DFT results

* polar orthorhombic (Pca21) HfO2 with Sn on 3.12% of the cation sites, stress-free, one quasi-random Hf31SnO64 cell, lowest unconstrained path found for polarization reversal in 32 formula units: PBEsol (remark: not checked against measurements) switching barrier 59.6 meV per formula unit
* Si–N bond rupture upon H3PO4 attack on the silicon nitride model compound SiF3-NH2 in aqueous media, 3 further explicit waters, etchant at 1 mol/L, associative path: LC-ωPBE-D3(BJ)/SMD//B3LYP-D4 (remark: this method missed its lab check) Gibbs energy of the product complex relative to the separated reactants (25 °C) -75.5 kJ/mol
* the gas-phase dissociative ionization e⁻ + RuCpMe(CO)2 → RuMe(CO)2 + Cp⁺ + 2 e⁻: B2GP-PLYP-D3(BJ)//ωB97X-D3(BJ) (remark: not checked against measurements) thermochemical threshold energy at 0 K 12.80 eV
* TiCl4 adsorbed on bare bixbyite-structured Y2O3(111), coverage 0.52 per nm², reacted: split into TiCl3 (on O) and Cl (on Y), 1 Ti-Cl bond opened: HSE06-D3//r2SCAN+rVV10 (remark: not checked against measurements; other products may be lower) reactive adsorption energy from the gas (negative if exothermic) -4.18 eV
* NiAl in Pm-3m, unsupported (100) film with a thickness of 0.72 nm, made, 5 atomic layers, both faces Al-terminated, with 6.1 F atoms/nm² adsorbed in an ordered layer on the top face, 300 K, current along [011]: r2SCAN (remark: not checked against measurements) ballistic conductance per width 7.49 G₀/nm, ballistic conductance per cross-sectional area 0.811 ×10¹⁵ S/m², ratio to the bulk's ballistic conductance per area 0.789, ratio to the bulk's conductivity (at the same constant relaxation time) 0.857
* diamond cubic Si, carbon interstitial complexed with an oxygen interstitial, charge 0, Cs symmetry, local vibrational mode: the highest of 5: HSE06 at r2SCAN's lattice harmonic wavenumber (64-site cell, one k-point) 1152 cm-1
* SiH2Cl_ad → SiHCl_ad + H_ad on δ-Ni2Si (100) (Ni-terminated, axes b < a < c): RPBE//rev-vdW-DF2 (remark: not checked against measurements) reaction energy (each species adsorbed separately) 0.25 eV
* freestanding (001)-oriented Hf0.5Zr0.5O2 thin film 4 cation layers thick, cut from the ferroelectric orthorhombic Pca2_1 phase, polar axis c, Hf and Zr in alternate planes, with 2 × (O replaced by 2 F) on each face per 26 Å² cell, faces named by its polarization as cut: HSE06 on r2SCAN+rVV10 geometries (remark: not checked against measurements) energy of the crystal that it was cut from relative to the bulk monoclinic (P21/c) phase 67.1 meV per cation
* Si-terminated CoSi2(111) slab with B substituted at one Si site 6.1 Å below the surface: r2SCAN+rVV10 on rescaled rev-vdW-DF2 geometries (remark: the same calculation in rev-vdW-DF2 missed its lab check on pure metals; the thin clean slab is slightly more stable with its upper planes slid; a whole plane shifted sideways, so it may depend on the slab's size) substitution energy (B taken from gaseous BH3 minus 3/2 H2, Si returned to solid Si) 0.61 eV
* amorphous InGaZnO4 with a low mass density of 4.75 g cm⁻³, O atom (bonded to 2 In and 1 Zn; 3.60 Å from the defect) at an O vacancy holding one H (charge +1; as H on metal; the missing O was bonded to 1 In, 1 Ga and 2 Zn; nearest metals Zn at 1.7 Å, Zn at 1.9 Å, Ga at 2.2 Å, In at 2.5 Å and Zn at 3.1 Å): r2SCAN (remark: such values missed their lab check; a learned potential made the glass) quadrupole coupling C_Q of ¹⁷O -5.37 MHz, field-gradient asymmetry η 0.78
* clean (110) surface of AlAs, reaction Sb (adatom) + As (top layer) → Sb (top layer) + As (adatom) (an adatom's exchange into the top layer), 1.36 nm² cell: HSE06-D3(BJ)//r2SCAN+rVV10 (remark: not checked against measurements) reaction energy 0.57 eV
* gas-phase reaction Ga(NEt2) → Ga(NHEt) + C2H4: ωB97M-V//PBE0-D3(BJ) (remark: not checked against measurements; a lower saddle may have been missed) activation enthalpy at 298 K (one step) 277.5 kJ/mol, Gibbs energy of activation at 298 K and 1 bar (one step) 275 kJ/mol, Gibbs energy of activation at 500 K and 1 bar (one step) 274 kJ/mol, Gibbs energy of activation at 700 K and 1 bar (one step) 274 kJ/mol
* CH3CHCH2(a) → CH3CHCH(a) + H(a) on the Al-terminated (110) face of Al3Ti: RPBE//rev-vdW-DF2 (remark: not checked against measurements) reaction energy (each species adsorbed separately) 0.19 eV
* diffusion of the Co vacancy along the coincidence interface of B20 CoSi(001) with Ti-terminated TiN(111), matched at 6:15 surface cells, rotated by 0°, TiN strained by 1.5% and -2.4%: PBEsol (remark: the same calculation in r2SCAN missed its lab check; an idealized interface; not relaxed in its magnetic state; the interface was relaxed in a higher electronic state) migration barrier (along [100]) 2.83 eV, migration barrier (along [010]) 2.83 eV
* gas-phase reaction Mg(MeCp)2 → Mg(MeCp) + MeCp: PBE0-D3(BJ) shortest Mg-C distance to the leaving ligand in the reactant 2.310 Å, longest Mg-C distance to the leaving ligand in the reactant 2.336 Å, total Wiberg-Mayer bond order to the leaving ligand 0.30, Bader charge on the leaving ligand in the reactant -0.85 e, electronic dissociation energy to unrelaxed fragments 347 kJ/mol
* P2* on Ir(211): rev-vdW-DF2 (remark: a pose with a barely broken bond is lower; some starts fell apart, so it may be short-lived) net Bader charge on the adsorbate 0.33 e, work function change on adsorption (one adsorbate per 1.09 nm²) -0.12 eV, highest harmonic wavenumber of the adsorbate 352 cm-1
* (101) surface of α-cristobalite SiO2 with 4.9 fluorine atoms per square nanometer, etch step (*O)2SiF2 + CHF3(g) → (*O)SiF3 + *OCHF2 (CHF3 breaking the Si-O back bond; once the site has reacted with 1 HF), 1.63 nm² cell: rev-vdW-DF2//r2SCAN+rVV10 (remark: not checked against measurements) adsorption energy before reaction (negative if bound) -0.21 eV, reaction energy (from the separated reactants to the product) 0.15 eV, reaction energy (from the separated reactants to the product, at the best site found) -0.11 eV
* adlayer of MoCp on Si-terminated hexagonal MoSi2(10-11), 1.78 nm² cell: rev-vdW-DF2 (remark: not checked against measurements; lies above a mixture of thinner and denser layers in rev-vdW-DF2) mean formation energy per adsorbate (2.8 per nm², against Mo(s), CH4(g) and H2(g)) 4.46 eV
* Si4O5N2 on Si(001), Si atom (bonded to 1 H at 1.47 Å and 3 Si at 2.33 to 2.34 Å; 1.0 Å into the Si from the interface) in a stack: HSE06 ΔSCF (remark: atoms' shifts narrowly missed their lab check; one small model of the interface; the frozen core made Si's shifts 12% too large in test molecules) core-level Si 2p binding-energy shift (relative to the mean line inside the Si) -0.09 eV
* SiHOC(CH3)(CHC(CH3)(O))* → acac* + SiH* on Ru(10-11), acac: acetylacetonate: r2SCAN+rVV10//rev-vdW-DF2 (remark: not checked against measurements) reaction energy (each species adsorbed separately) -1.12 eV
* (0001) surface of β-Si3N4 with NH2 and NH coverages of 6.0 and 6.0 nm⁻², O atom (in C3H9AlNO; bonded to C and Al; accepting 2 H bonds from N) of the adsorbed product of the step N-AlMe(OiPr)* + NH3 → N-Al(NH2)(OiPr)* + CH4 (earlier: AlMe2(OiPr) monomer binds at N-H and loses Me as CH4), coverage 0.67 per nm²: r2SCAN on r2SCAN+rVV10 geometries (remark: the product may have lower forms) Bader charge of O (ground state) -1.35 e, Bader charge of O (with the core hole, counting its charge) -0.78 e, adsorbate's gain of Bader electrons with the core hole (which overstates the charge transfer) 0.16
* dissociation step *SiCl2CH3 → *CH3 + *SiCl2 on the (111) facet of NiSi terminated by both Ni and Si: harmonic transition-state theory on RPBE//rev-vdW-DF2 log10 of the forward rate constant in s⁻¹ (200 °C) 1.2, log10 of the forward rate constant in s⁻¹ (300 °C) 3.2, log10 of the forward rate constant in s⁻¹ (400 °C) 4.6, log10 of the backward rate constant in s⁻¹ (300 °C, per site at unit coverages) -0.6
* a-TiO2 slab with 4.1 surface OH per nm², reaction BuSH → SBu* + H* (by S-H scission; BuSH = butanethiol), 1.46 nm² cell: r2SCAN+rVV10 (remark: one patch of a glass that a learned potential made) Bader charge of the reacting Ti atom at the transition state 2.30 e, Bader charge of the reacting O atom at the transition state -1.19 e, Bader charge of the reacting S atom at the transition state -0.45 e, Bader charge of the reacting H atom at the transition state 0.49 e
* amorphous 2:1:1 indium-gallium-zinc oxide, Ga atom (bonded to 4 O at 1.83 to 1.88 Å), defect-free, quenched sample 2: r2SCAN with semicore states (remark: such values missed their lab check; a learned potential made the glass) quadrupole coupling C_Q of ⁷¹Ga 12.0 MHz
* gaseous CH3F⁺, doublet, cation of: fluoromethane: ωB97X-D3(BJ) highest Hirshfeld spin population on one H atom 0.18, Hirshfeld spin population on the F atom 0.27
* an O vacancy near the interface of orthorhombic Hf0.5Zr0.5O2(100) on amorphous SiO2, 4.5 Å into the orthorhombic Hf0.5Zr0.5O2 from interface 2, at a site bonded to 1 Hf + 2 Zr: HSE06 (remark: one site in one model) net spin moment (charge state +1) 1 μB, shortest distance across the vacancy, Hf-Zr (charge state +1) 3.61 Å, largest Hirshfeld spin of one atom, on Zr (charge state +1) 0.29 μB
* gaseous SnClBr2, name: dibromochlorotin: ωB97M-V//ωB97X-D3(BJ) (remark: not checked against measurements) vertical ionization energy 9.27 eV, adiabatic ionization energy 8.38 eV, vertical electron affinity 3.29 eV, adiabatic electron affinity 4.04 eV, anion vertical detachment energy 4.45 eV
* monoclinic HfO2 in P2_1/c, aluminum substitutional on hafnium, charge +1, spin 1, about C1 symmetry, nucleus: Hf with 7 O at 2.03 to 2.25 Å, 2.25 Å from the atom with the most spin: HSE06 (remark: a lower, rearranged state exists; the isotropic part lacks core polarization) principal ¹⁷⁷Hf hyperfine value (smallest in size) -14.0 MHz, principal ¹⁷⁷Hf hyperfine value (middle in size) -15.0 MHz, principal ¹⁷⁷Hf hyperfine value (largest in size) -16.1 MHz
* pseudomorphic Pt/Mg(0001): PBEsol (remark: the same calculation in r2SCAN+rVV10 missed its lab check on wetting; the program warned about an electronic state) binding energy per atom of the first monolayer against free atoms (positive if bound) 6.25 eV
* Al:HfO2 in the non-polar Pbcn phase, with Al on 18.8% of cation sites and compensating V_O on 4.69% of O sites, stress-free, one quasi-random Hf26Al6O61 cell: r2SCAN+rVV10 (remark: not checked against measurements; the polar phase is strongly distorted) energy relative to the polar Pca21 phase -1.1 meV per formula unit
* gas-phase reaction Rh(allyl)(C2H4)2 + H2 → RhH(C2H4)2 + propene: r2SCAN-D4//PBE0-D3(BJ) (remark: not checked against measurements) reaction enthalpy at 298 K 73.2 kJ/mol
* the gas-phase dissociative ionization e⁻ + CHFBr → CHBr⁺ + F + 2 e⁻: r2SCAN-D4//ωB97X-D3(BJ) (remark: not checked against measurements) thermochemical threshold energy at 0 K 13.90 eV